Calculated properties

| compound | space group | system | theory | remark | result |
|---|---|---|---|---|---|
| charge-compensated Al-doped HfO2, space group Pbcn (No. 60), 12.5% cation-site doping, 3.12% of O sites vacant | - | polar-phase (001) in-plane lattice, ε∥ = 0%, this phase in its lowest-energy epitaxial orientation, single quasirandom Hf28Al4O62 supercell | GGA-PBEsol | not checked against measurements | shortest axis of the pseudocubic unit cell 4.976 Å; intermediate edge length of the pseudocubic cell 5.243 Å; length of the longest pseudocubic cell edge 5.534 Å |
| (0001) surface of β-Si3N4 covered with NH2 (6.0 nm⁻²) and NH (6.0 nm⁻²) | - | reaction B-N-H* + Ti(NMe2)4 → B-N-Ti(NMe2)3* + HNMe2 (next cycle's ligand exchange; following N-H* + BCl3 → N-BCl2* + HCl and then N-BCl2* + NH3 → N-BCl(NH2)* + HCl and then N-BCl(NH2)* + NH3 → N-B(NH2)2* + HCl; the grafted B is bonded to one NH of the surface), calculated in a cell of 1.50 square nanometers | r²SCAN+rVV10 | - | ΔZPE (adsorbed reactants → transition state) -0.11 eV; ΔZPE (separated reactants → transition state) -0.09 eV; ΔZPE_ads (pre-reaction state) 0.03 eV; ZPE correction to the reaction energy from separated reactants to separated products 0.00 eV |
| galena (PbS) | Fm-3m, no. 225 | Ta dopant on a Pb site | r²SCAN+rVV10 with HSE06 band edges + a hydrogenic model with r²SCAN's band mass | spin-orbit coupling matters here, and is left out; less sure for a partly filled d or f shell; this method missed its lab check | (3+/2+) level relative to the valence band maximum 0.80 eV; (3+/2+) level's depth below the conduction band minimum 0.01 eV; (2+/+) level relative to the valence band maximum 0.80 eV; (2+/+) level's depth below the conduction band minimum 0.00 eV; (+/0) level relative to the valence band maximum 0.80 eV; (+/0) level's depth below the conduction band minimum 0.00 eV |
| the reaction H2O* → OH* + H* on Mo(110) precovered with 8.9 Cl per nm² | - | 1.12 nm² cell | harmonic transition-state theory on RPBE//rev-vdW-DF2 | the barrier may be too high, as the path starts above the reactants' lowest state; the layer rearranges into a higher form than its reference, and a lower one may exist | log10 kf(200 °C) in s⁻¹ -6.1; log10 kf(300 °C) in s⁻¹ -3.4; log10 kf(400 °C) in s⁻¹ -1.4; base-10 logarithm of the reaction probability per incident gas molecule at 300 °C, if not blocked by the layer -17.6 |
| Gd-substituted GaN in the layered hexagonal phase, kept flat, with Gd at 33.3% cation-site occupancy | - | Ga32Gd16N48 SQS supercell, one configuration, coherent with wurtzite (0001) at -1% biaxial strain | DFT-LDA | the same calculation in HSE06 missed its lab check; 4f levels left out | theoretical band-gap energy (counting any defect levels) 1.39 eV |
| reaction Mo(C6H6)2(g) + 8/3 SiH3Cl(g) → MoSi2(s) + 2 C6H6(g) + 2/3 SiCl4(g) + 4 H2(g) | - | - | optB88-vdW//rev-vdW-DF2 | this method missed its lab check, putting depositions too far uphill | ΔE_rxn (electronic) -3.03 eV; free energy change of the reaction at 200 °C, 1 bar of each gas -4.63 eV; free energy change of the reaction at 300 °C, 1 bar of each gas -4.94 eV; free energy change of the reaction at 400 °C, 1 bar of each gas -5.25 eV |
| Al8 As7 Sb1 | F-43m, no. 216 | N at an interstitial site, atomically ordered alloy | r2SCAN meta-GGA | - | nearest-neighbour distance dNN of N (neighbour: Al), charge +1 1.82 Å; nearest-neighbour distance dNN of N (neighbour: Al), charge 0 1.81 Å; nearest-neighbour distance dNN of N (neighbour: Al), charge -3 1.89 Å |
| Ga1 In1 O4 Zn1 | P2/m, no. 10 | Si dopant on a Ga site complexed with the In vacancy, cation-ordered structure, In site coordinated by 6 O, average distance 2.19 Å, total magnetic moment 1 μB for q = -1 and 0 μB for q = -2 | DD-r²SCAN | from an extrapolated curve; such barriers missed their lab check, and real ones can be far lower | Eb,p (classical, CC diagram, q = -2 before capture) 0.14 eV |
| gaseous SiHMe2Cl | - | name: chlorodimethylsilane | G0W0@ωB97X-D3(BJ)//ωB97X-D3(BJ) | - | negative of the energy of occupied level 1 relative to vacuum, counted from the highest, degenerate levels grouped 11.1 eV; negative of the energy of occupied level 2 relative to vacuum, counted from the highest, degenerate levels grouped 11.3 eV; negative of the energy of occupied level 3 relative to vacuum, counted from the highest, degenerate levels grouped 12.5 eV; negative of the energy of occupied level 4 relative to vacuum, counted from the highest, degenerate levels grouped 12.8 eV; negative of the energy of occupied level 5 relative to vacuum, counted from the highest, degenerate levels grouped 14.5 eV; negative of the energy of occupied level 6 relative to vacuum, counted from the highest, degenerate levels grouped 15.0 eV |
| TaN | P-6m2 | Rh migration by the vacancy mechanism, on Ta's site, paired with a vacancy of Ta | RPBE on r²SCAN geometries | the same calculation in r2SCAN missed its lab check | diffusion activation energy at constant vacancy concentration 2.55 eV |
| Al1 N1 Ti2 | P63/mmc, no. 194 | vacancy-assisted Pt migration, Al-site substitutional–vacancy pair, vacancy also on the Al site | RPBE on r²SCAN geometries | not checked against measurements; activation energies built on it missed their lab check | migration energy in the (001) plane 0.79 eV; E_saddle,max (solute hops) − E_min (solute–vacancy pair) 0.69 eV |
| rutile TiO2 | P42/mnm | Ru on Ti's site, charge -1, spin 1/2, about D2h symmetry | PBEsol on HSE06 geometries | - | total spin-up minus spin-down population of the O atoms 0.25 electrons; total spin-up minus spin-down population of the Ru atoms 0.72 electrons; total spin-up minus spin-down population of the Ti atoms 0.04 electrons |
| α-cristobalite SiO2(101) surface with 4.9 single silanol groups/nm² | - | reaction O-AlMeCl* + H2O → O-AlMe(OH)* + HCl (co-reactant's ligand exchange; following O-H* + AlMe2Cl → O-AlMeCl* + CH4; the grafted Al is bonded to one O and one OH of the surface), calculated in a cell of 1.63 square nanometers | rev-vdW-DF2//r²SCAN+rVV10 | not checked against measurements; includes a rearrangement of the surface | initial-state adsorption energy ΔE_ads (negative if energetically favourable) -1.02 eV |
| GaN(10-10), with one NH2 on each top Ga and one H on each top N, after replacing 6.1 NH2 per nm² by Br | - | 0.99 nm² cell | rev-vdW-DF2//r²SCAN+rVV10 | - | change in the vacuum level from the unmodified surface, with potentials aligned deep in the slab 2.04 eV |
| diamond-cubic Ge | Fd-3m | interstitial Cr, at the measured lattice, charge +1, spin 5/2, about Td symmetry, nucleus: Cr with 10 Ge at 2.57 to 2.86 Å, part of the defect and with the most spin | r²SCAN on HSE06 geometries | not checked against measurements | nuclear quadrupole coupling e²qQ/h of ⁵³Cr 0.00 MHz |
| diamond cubic Si | Fd-3m, no. 227 | Zn at a substitutional site complexed with Zn at a substitutional site, net spin moment: 2 μB for charge 0, 1 μB for charge -1 | HSE06 hybrid DFT | the spin is unsure | (0/−) level relative to the valence band maximum 0.29 eV; (0/−) level's depth below the conduction band minimum 0.84 eV |
| theta-Al2O3 | C2/m, no. 12 | Mg dopant on an Al site complexed with the Al vacancy, charge -1, spin 3/2, on the Al site with 4 O at a mean 1.77 Å and the Al site with 6 O at a mean 1.93 Å, about Cs symmetry, nucleus: O with 3 Al at 1.92 to 1.94 Å, 1 Mg at 2.13 Å and 1 O at 2.17 Å, 3.4 Å from the atom with the most spin | HSE06 hybrid DFT | the ground state is unsure | net p-electron spin within the atom's projector augmented-wave sphere 0.379 electrons |
| amorphous Ga-Zn oxide (Ga:Zn = 2:1) | - | O atom (bonded to 2 Ga and 1 Zn at 1.83 to 2.12 Å), defect-free, quenched sample 6 | LAK on r²SCAN geometries | such values missed their lab check; a learned potential made the glass | oxygen-17 quadrupolar coupling C_Q 3.74 MHz |
| monoclinic Ga2O3 | - | S dopant on an O site, 3-coordinate O site, mean O–Ga bond length 1.91 Å, spin-only moments 1 μB (charge +1) and 0 μB (charge 0) | HSE06 hybrid DFT | one charge is never the lowest (negative U); the host also self-traps holes; such energies were too low in their lab check | vertical PL energy, valence band hole captured by the defect at q = 0 0.16 eV; vertical optical ionization energy, hole to the valence band, initial charge state +1 2.23 eV |
| Ag | Fm-3m, no. 225 | Co dissolved | PBEsol on r²SCAN geometries | the same calculation in r2SCAN missed its lab check on differences between solutes | equilibrium activation energy for diffusion by the vacancy mechanism, relative to its most stable site 1.84 eV |
| diffusion of the pair of substitutional S and a vacancy on Sc sites along the Σ5 (210)[001] symmetric tilt grain boundary in L12 Al3Sc | - | - | r2SCAN meta-GGA | not checked against measurements; a path might leave an antisite behind; may depend on the cell's width; a lower path may exist | energy barrier to migration along [001] 1.70 eV; lowest activation energy for migration along the boundary minus that in the bulk -1.52 eV; migration barrier in the easiest direction minus the bulk's, plus the segregation energy -2.84 eV |
| Al(CH3CH(CH2)CH3)2(acac)(ads) on RuAl(110) (Al/Ru termination) | - | acac: acetylacetonate | rev-vdW-DF2 | - | shortest H–Ru bond length between adsorbate and surface 1.86 Å; shortest C–Ru bond length between adsorbate and surface 2.16 Å; shortest O–Al bond length between adsorbate and surface 1.91 Å; shortest C–Al bond length between adsorbate and surface 2.53 Å; longest aluminum-carbon bond length in the adsorbate 1.98 Å; maximum C–C bond distance in the adsorbate 1.55 Å |
| Ge4SeS3 | P-1 | Sr on Ge's site, an ordered alloy, on the 2i site with 3 S neighbours at a mean 2.44 Å | r²SCAN+rVV10 with HSE06 band edges | - | only thermodynamically stable charge state 0.00 e |
| a-GeSe2 | - | reaction Se-Se + H2 → Se-H + H-Se of one molecule with one Se-Se bond, representative site, Se–Se bond 2.34 Å, attacked Se bound to 1 Se and 1 Ge, leaving Se bound to 1 Se and 1 Ge at 102° to the bond | r²SCAN+rVV10 | a learned potential made the glass; other bonds change too | ZPE of the transition state minus that of the free gas and the empty glass 0.08 eV |